Task: estimate the r2SCAN result for a (110) slab of Y2InGe2 (space group P4/mbm, No. 127).
Answer: surface energy γ 0.94 J m-2

Q: What does r2SCAN give for a (110) slab of B2 YRh (space group Pm-3m, No. 221)?
A: The surface energy γ is 1.41 J m-2.

Task: estimate the r2SCAN result for a (331) slab of cubic GaAs (remark: may be polar).
Answer: surface energy γ 0.98 J m-2
Experimentally, GaAs (F-43m) has a surface energy of 0.87 J/m² ((110) face, fracture energy, fracture experiments).

Q: What does PBEsol give for the (021) surface of Zr3P (space group Pnma)?
A: The surface energy γ is 2.00 J m-2.

Q: What does r2SCAN give for a (011) slab of Sc3P (space group Pnma, No. 62)?
A: The surface energy γ is 1.40 J m-2.

Q: What does r2SCAN give for a (20-21) slab of TaNbN2 (space group P-6m2, No. 187)?
A: The surface energy γ is 3.02 J m-2.

Task: estimate the PBEsol result for a (210) slab of TaCoSi (space group Pnma, No. 62) (spin polarization neglected).
Answer: surface energy γ 2.88 J m-2

Task: estimate the r2SCAN result for a (121) slab of Ti3P (space group P4_2/n, No. 86).
Answer: surface energy γ 2.18 J m-2

Q: What does r2SCAN give for a (0001) slab of Ta3Re3Co2B (space group P-62m, No. 189)?
A: The surface energy γ is 3.26 J m-2.

Q: What does r2SCAN give for a (511) slab of NbW9 (space group Cmmm, No. 65)?
A: The surface energy γ is 3.44 J m-2.

Task: estimate the r2SCAN result for the (113) surface of V5B6 (space group Pmma).
Answer: surface energy γ 3.20 J m-2

Q: What does r2SCAN give for a (210) slab of InAlN2 (space group Pna2_1, No. 33)?
A: The surface energy γ is 1.90 J m-2.

Q: What does r2SCAN give for a (310) slab of Lu2Nb4Ga3C3 (space group Cmcm, No. 63)?
A: The surface energy γ is 1.87 J m-2.

Q: What does r2SCAN give for the (001) surface of Hf2Ta4N3 (space group P42/mnm)?
A: The surface energy γ is 2.57 J m-2.

Task: estimate the r2SCAN result for the (001) surface of TaW4 (space group C2/m).
Answer: surface energy γ 3.63 J m-2

Q: What does r2SCAN give for the (10-1) surface of ZnCr3O4 (space group Cm) (remark: perhaps lowered by a distortion)?
A: The surface energy γ is 0.43 J m-2.